{"compound": "(0001)-oriented 4H-SiC in which every outermost silicon atom carries one hydrogen atom", "system": "etch step (*C)3Si• + ClF3(g) → (*C)3SiF + ClF2(g) (the dangling bond taking F from ClF3), cell area 0.98 nm²", "method": "r2SCAN+rVV10", "remark": "not checked against measurements; a structure isn't fully relaxed; on the hexagonally stacked one of this polytype's two terraces", "reaction energy ΔEr (free reactants → free products) [eV]": -4.56}
{"compound": "the reaction Mo(CH2CHCH2)Cp(CO)2* → Mo(cyclo[CCHCHCHCH])(CH2CHCH2)(CO)2* + H* on Mo(110) precovered with 9.1 CO per nm²", "system": "1.75 nm² cell", "method": "harmonic transition-state theory on optB88-vdW//rev-vdW-DF2", "remark": "the same calculation in rev-vdW-DF2 missed its lab check on clean surfaces' barriers; the barrier may be far too high, as the path may not begin at the reactant's lowest pose; may be too fast, as any rise to the separated fragments isn't counted", "log10 of the forward rate constant in s⁻¹ at 200 °C": -11.3, "log10 of the forward rate constant in s⁻¹ at 300 °C": -6.9, "log10 of the forward rate constant in s⁻¹ at 400 °C": -3.8}
{"compound": "silicon", "space_group": "P6₃/mmc", "system": "hexagonal-diamond structure, in tension along [10-10], other stresses relaxed", "method": "PBEsol", "true stress at 15% tensile strain [GPa]": 17.8, "true stress at 17.5% tensile strain [GPa]": 18.4, "true stress at 20% tensile strain [GPa]": 18.5, "true stress at 22.5% tensile strain [GPa]": 18.3}
{"compound": "amorphous In-Ga-Zn-O (In:Ga:Zn = 3:2:1)", "system": "O atom (bonded to 4 In; 3.27 Å from the defect) at interstitial H (charge +1; as a hydroxyl; nearest metals Ga at 2.4 Å, In at 2.5 Å, In at 2.8 Å, In at 2.9 Å and In at 3.0 Å)", "method": "LAK on r2SCAN geometries", "remark": "such values missed their lab check; a learned potential made the glass", "¹⁷O C_Q [MHz]": 2.59}
{"compound": "periclase (magnesium oxide)", "system": "pair made of a Ga-on-Mg substitution and a Na-on-Mg substitution, charge -1, spin 1/2, about C2v symmetry, nucleus: Mg with 6 O at 2.03 to 2.12 Å, 4.31 Å from the atom with the most spin, mean of 2 alike", "method": "DD-PBE0 on HSE06 geometries", "remark": "this charge is never the stable one", "CQ(²⁵Mg) [MHz]": -4.31, "spin-up minus spin-down electron count in the atom's Voronoi cell [electrons]": 0.009}
{"compound": "monoclinic HfO2", "space_group": "P21/c", "system": "S on O's site next to W on Hf's site, charge +1, spin 1/2, on the O site with 4 Hf at a mean 2.20 Å, about C1 symmetry, nucleus: Hf with 6 O at 2.00 to 2.36 Å and 1 S at 2.48 Å, 3.77 Å from the atom with the most spin", "method": "r2SCAN on HSE06 geometries", "spin-up minus spin-down electron count in the atom's Voronoi cell [electrons]": 0.011}
{"compound": "amorphous In-Ga-Zn-O (In:Ga:Zn = 2:3:1)", "system": "O atom (neighbours Ga at 1.86 Å (which has 4 O), Ga at 2.09 Å (6 O), In at 2.22 Å (5 O), In at 2.33 Å (5 O); 3.44 Å from the defect) at an O vacancy holding one H (charge -1; as H on metal; the missing O was bonded to 2 In and 2 Ga; nearest metals Ga at 1.8 Å, In at 2.4 Å, Ga at 2.5 Å, In at 3.1 Å and In at 3.3 Å)", "method": "r2SCAN ΔSCF", "remark": "not checked against measurements; a learned potential made the glass; it may ionize in a larger cell; metals trap two of the electrons, and in HSE06 such forms are almost never as stable as charge +1; without the cell's charged background, about 0.2 eV higher per unit of positive charge", "O 1s core-level binding energy shift relative to the O average in the defect-free film [eV]": 0.10}
{"compound": "beta-gallium oxide", "system": "Au-on-Ga substitution, charge -1, spin 1/2, on the Ga site with 6 O at a mean 2.00 Å, about C1 symmetry, nucleus: Ga with 4 O at 1.80 to 1.86 Å, 3.38 Å from the atom with the most spin", "method": "DD-PBE0 on HSE06 geometries", "remark": "the isotropic part lacks core polarization", "isotropic hf interaction constant a of ⁶⁹Ga [MHz]": 10.8, "Ga-69 dipolar hyperfine constant A_dip (A∥ = A_iso + 2A_dip) [MHz]": 1.93}
{"compound": "GaAl7N8", "space_group": "Cm", "system": "Ag on Al's site, an ordered alloy, on the 2a site with 4 N neighbours at a mean 1.90 Å", "method": "DD-RSH-CAM", "remark": "less sure for a partly filled d or f shell", "E(+/0) - E_VBM [eV]": 1.53, "E_CBM - E(+/0) [eV]": 4.46, "E(0/-) - E_VBM [eV]": 2.17, "E_CBM - E(0/-) [eV]": 3.82, "E(-/2-) - E_VBM [eV]": 2.88, "E_CBM - E(-/2-) [eV]": 3.11}
{"compound": "freestanding (001)-oriented Hf₀.₅Zr₀.₅O₂ thin film 6 cation layers thick, cut from the ferroelectric orthorhombic Pca2_1 phase", "system": "c polar axis, Hf and Zr ordered in alternate planes, +1.5% biaxial in-plane strain, 1 pairs of OH⁻ (positive face) and H⁺ (negative face) per 27 Å² cell", "method": "r2SCAN on r2SCAN+rVV10 geometries", "remark": "not checked against measurements; rough, as the bare film leaves this phase", "formation energy per pair of surface charges from the clean film and H₂O (negative when energetically favoured) [eV]": -0.930}
{"compound": "indium zinc oxide (amorphous, 1 In per 2 Zn)", "system": "O atom (bonded to 2 In and 2 Zn at 1.94 to 2.49 Å), defect-free quenched configuration #3", "method": "LAK on r2SCAN geometries", "remark": "such values missed their lab check; a learned potential made the glass; the sign means little, as η is near 1", "¹⁷O C_Q [MHz]": 1.22}
{"compound": "the reaction HCHO* → HCO* + H* on Rh(111) precovered with 1.9 (EtCp) per nm²", "system": "1.57 nm² cell", "method": "r2SCAN+rVV10//rev-vdW-DF2", "remark": "the same calculation in rev-vdW-DF2 missed its lab check on clean surfaces' barriers; the slab's lower magnetic state isn't used; the clean surface's cell may differ in width", "transition-state energy relative to that on the clean surface, both referenced to the gas phase [eV]": 0.08}
{"compound": "diamond-cubic germanium", "space_group": "Fd-3m", "system": "pair made of a substitutional C atom and a F interstitial defect, at the measured lattice, charge -1, C2v symmetry, local vibrational mode: the highest of 3", "method": "r2SCAN", "remark": "the cell may be too small", "change in harmonic wavenumber when the defect's carbon-12 atom is replaced by carbon-13 [cm-1]": -20.4}
{"compound": "zinc-blende indium phosphide", "space_group": "F-43m", "system": "pair made of a N-on-P substitution and an O-on-P substitution, charge 0, spin 1/2, about Cs symmetry, nucleus: P with 4 In at 2.55 to 2.60 Å, 4.44 Å from the atom with the most spin, mean of 2 alike", "method": "DD-PBE0 on HSE06 geometries", "remark": "the isotropic part lacks core polarization", "³¹P isotropic hyperfine interaction a_iso [MHz]": 51.2, "b(³¹P) (A∥ = a + 2b) [MHz]": 4.32}
{"compound": "the Si vacancy on Si-terminated C11b WSi2(112)", "system": "top atoms shifted to the lowest form found in the cut's own cell", "method": "PBEsol + transition-state theory with r2SCAN vibrations", "remark": "the same calculation in r2SCAN missed its lab check on pure metals' adatoms; may depend on the cell's size; this form of the face wouldn't be stable in equilibrium; may not be converged with the cell's size", "log₁₀ δD (surface mass transport, cm³/s, 100 °C, along [11-1], stoichiometric)": -35.3, "log₁₀ δD (surface mass transport, cm³/s, 300 °C, along [11-1], stoichiometric)": -26.3, "log₁₀ δD (surface mass transport, cm³/s, 400 °C, along [11-1], stoichiometric)": -23.8}
{"compound": "amorphous ZrO₂ film on amorphous Al₂O₃", "system": "O atom (bonded to 3 Zr at 2.02 to 2.12 Å; 2.7 Å from the defect's centre; 4.3 Å into the amorphous ZrO2 from the interface) at an O vacancy (charge +1; spin moment 1 μB; 5.6 Å into the amorphous ZrO2 from the interface) in a stack", "method": "r2SCAN ΔSCF on HSE06 geometries", "remark": "atoms' shifts narrowly missed their lab check; one small model of the interface; the mean of any spin-split line; includes a wider rearrangement of the stack", "O 1s chemical shift relative to the same atom in the absence of the defect [eV]": 0.15}
{"compound": "quartz (silica)", "space_group": "P3₂21", "system": "pair made of a B-on-Si substitution and a Hf-on-Si substitution, charge 0, spin 1/2, about C1 symmetry, nucleus: Si with 4 O at 1.60 to 1.65 Å, 3.02 Å from the atom with the most spin", "method": "HSE06", "spin-up minus spin-down electron count in the atom's Voronoi cell [electrons]": -0.001, "site-projected net spin of s character (PAW sphere) [electrons]": -0.002, "integrated p spin density inside the atomic PAW sphere [electrons]": -0.003, "atomic d spin population ρd (PAW sphere) [electrons]": 0.002}
{"compound": "Ir(111) precovered with 0.25 ML O at fcc hollow sites in a (2×2) arrangement, plus 3.9 adsorbed F per nm²", "system": "reaction HF(g) → F(surface) + 1/2 H2(g), 1.02 nm² supercell", "method": "r2SCAN+rVV10", "remark": "this method missed its lab check", "mean ΔE_rxn from zero up to this coverage [eV]": 0.10}
{"compound": "BPSG with an atomic ratio B:P:Si = 3:2:14 (modeled as Si₂₈B₆P₄O₇₅)", "system": "reaction B-O + CH3OH → B-OCH3 + H-O of one molecule with one B-O bond, attack at B 3-fold coordinated by O, leaving O linked to 1 B and 1 Si with a 155° bond angle, one 1.35 Å bond chosen for low product energy", "method": "r2SCAN on r2SCAN+rVV10 geometries", "remark": "barely checked against measurements; the glass is a bond-switching model; probably about 0.2 eV too low, to judge by coupled cluster on molecules; a higher saddle may lie on the way", "ETS (vs. free gas + empty glass) [eV]": 1.18, "reaction barrier measured from the molecule's most stable state beside the bond [eV]": 1.53}
{"compound": "indium gallium oxide (amorphous, 2 In per 1 Ga)", "system": "O atom (bonded to 1 In and 2 Ga; 3.88 Å from the defect) at interstitial H (charge -1; as a hydroxyl; nearest metals Ga at 2.3 Å, Ga at 2.4 Å, In at 2.6 Å, In at 2.8 Å and Ga at 3.0 Å)", "method": "r2SCAN", "remark": "such values missed their lab check; a learned potential made the glass; it may ionize in a larger cell; metals trap two of the electrons, and in HSE06 such forms are almost never as stable as charge +1; includes a lasting rearrangement of the glass", "¹⁷O C_Q [MHz]": 4.67, "EFG asymmetry parameter η": 0.84}
{"compound": "titanium disilicide", "space_group": "Cmcm", "system": "bound I–vacancy pair, with the vacancy on the Si site,, energetically preferred site on the silicon sublattice, iodine adjacent to 4 Ti and 8 Si", "method": "r2SCAN+rVV10 on rescaled r2SCAN geometries", "remark": "not checked against measurements; the lowest interstitial has a host atom off its site, which may take a high barrier to reach; the small cell strains the interstitial, raising its energy; includes the vacancy's move to another kind of site", "Eb of interstitial I to the vacancy (no ZPE, Eb > 0 for attraction) [eV]": 5.32, "energy released when the vacancy captures an interstitial I atom (positive if exothermic, with r²SCAN zero-point correction) [eV]": 5.31}
{"compound": "TiI₄ adsorbate on TiN(111) capped with a saturated NH layer in place of the next N layer", "system": "adsorbed without dissociation, 1.08/nm²", "method": "r2SCAN+rVV10", "remark": "an idealized termination", "min. d(H···I), H-bond with surface N-H as the donor [angstrom]": 2.79, "largest adsorption-induced change in I-Ti bond length [angstrom]": 0.104}
{"compound": "interstitial Si near the interface of Si4O5N2 on Si(001)", "system": "0.3 Å into the amorphous Si4O5N2 from interface 1, bonded to 1 N + 3 Si at charge +2, bonded to 1 O + 2 Si at charge -2", "method": "TASK", "remark": "one site in one model; includes a wider rearrangement of the stack; the defect moves or rebonds away from this site; not converged with the cell's size; a charge may be bound only by the small cell; the same calculation in HSE06 missed its lab check", "disproportionation energy U_eff for 2 D^q → D^(q+1) + D^(q−1), q = 0 [eV]": 3.66}
{"compound": "gas-phase protolysis Hf(N(CH3)2)3Cp + HI → Hf(N(CH3)2)3I + CpH", "method": "r2SCAN-D4//ωB97X-D3(BJ)", "remark": "the same calculation in ωB97M-V missed its lab check on activation energies; a far lower saddle may exist", "singlet TS enthalpy relative to isolated reactants (T = 298 K) [kJ/mol]": 93.3}
{"compound": "the aqueous cleavage of the Si-N bond of Si(NH2)2(OH)-NHSiH3 (a cluster model of silicon nitride) by F⁻", "system": "no further explicit waters, etchant at 1 mol/L, associative path", "method": "ωB97M-V/C-PCM//B3LYP-D4", "remark": "this method missed its lab check; with so few waters the barrier may be far off; ωB97M-V's Si-N barriers are far below those from measured etch rates", "Gibbs energy of activation at 25 °C taken as the largest increase from the reactants or any preceding minimum [kJ/mol]": 71.2, "log10 of the reaction rate per bond in 1/s from the Eyring equation at 25 °C with 1 M etchant": 0.3}
{"compound": "reaction HfCp(NH)Cl2* → Hf(HCl)CpNCl* on Hf/N-terminated HfN(100)", "method": "optB88-vdW//rev-vdW-DF2", "remark": "this method puts whole depositions too far uphill", "reaction energy at infinite separation of the adsorbed species [eV]": 3.01}
{"compound": "beta-Si3N4", "space_group": "P63/m", "system": "B on Si's site next to Hf on Si's site, charge 0, spin 1/2, about Cs symmetry, nucleus: N with 1 B at 1.56 Å and 2 Si at 1.73 to 1.74 Å, 2.5 Å from the atom with the most spin, mean of 2 alike", "method": "HSE06", "integrated p spin density inside the atomic PAW sphere [electrons]": 0.034}
{"compound": "InAl3P4", "space_group": "P-43m", "system": "Pt on Al's site, an ordered alloy", "method": "HSE06", "nearest-neighbor Pt-P distance (charge state -2) [angstrom]": 2.36, "Pt off-site displacement, q = -2 [angstrom]": 0.02}
{"compound": "decomposition of surface-bound CH₃N(CH)CH₂CH₂N(CH₃)CH₃ to surface-bound CH₃N(CH₃)CH₂CH₂NCH₃ and CH on aluminum-terminated Ni₂Al₃(10-11)", "method": "r2SCAN+rVV10//rev-vdW-DF2", "remark": "the same calculation in rev-vdW-DF2 missed its lab check", "activation barrier relative to the adsorbed reactant [eV]": 0.73}
{"compound": "InGaZnO4", "space_group": "P2/m", "system": "interstitial O next to interstitial O, with its cations ordered, net spin 1 μB at charge +1 and 0 μB at charge 0", "method": "HISS", "remark": "one charge is never the lowest (negative U); the pair isn't bound at some charges; such values missed their lab check", "E_rel (q = +1, from the q = 0 geometry) [eV]": 1.39, "E_rel (q = 0, from the q = +1 geometry) [eV]": 2.04}
{"compound": "vacant O site near the boundary between Al₂SiO₅ and GaN(0001)", "system": "at 1.5 Å from interface 2 into amorphous Al₂SiO₅ (GaN (000-1), N face, against Al₂SiO₅), site bonded to 2 Al plus 1 Si", "method": "r2SCAN", "remark": "one site in one model; shallow levels aren't counted; the defect moves or rebonds away from this site; its rebonding leaves an atom further out short of a bond; a lower structure may be missing", "defect charge q stable over the whole GaN bandgap [e]": 2}
{"compound": "hydroxylated wurtzite ZnO(10-10) with 3.0 terminal OH, 3.0 bridging OH and 3.0 H₂O per nm²", "system": "C atom (in C2H5Zn; bonded to 2 H, C and Zn) of the adsorbed product of the step O-H* + ZnEt2 → O-ZnEt* + C2H6, coverage 0.75 × 10¹⁴ cm⁻²", "method": "r2SCAN ΔSCF on r2SCAN+rVV10 geometries", "remark": "not checked against measurements; the product may have lower forms", "C 1s core-level shift vs. C bonded to 2 H, C and Zn in gas-phase ZnEt2 [eV]": -0.98, "initial-state C 1s shift relative to C bonded to 2 H, C and Zn in diethylzinc vapour [eV]": 0.18, "final-state (screening) part of the C 1s shift (relative to C bonded to 2 H, C and Zn in gaseous ZnEt2) [eV]": -1.16}